Calculated properties

Crystal & Space group & System & Theory & Remark & Result \\
\hline
SnSiGe2 & P3m1 & (11-20) surface, 4.1 Å film, hydrogen-capped & DFT (LDA) & - & electron affinity χ 3.10 eV \\
N3Sc2Y & C2/m, no. 12 & Ba-on-Y substitution, on 1 of 5 sublattice sites & DFT-PBEsol & doubtful: the moment doesn't fit the electron count, so bands are partly filled on this k-mesh & net μ_spin per cell 0.777 μB; largest single-site spin moment (m_max) 0.179 μB \\
(11-20)-oriented lonsdaleite Ge surface & - & slab thickness 6.0 Å, H-passivated & DFT (LDA) & - & electron affinity χ 3.03 eV \\
scheelite-type NaO4I & I41/a & (001) surface, 5.7 Å film & HSEsol & - & calculated direct gap Eg,dir 4.358 eV \\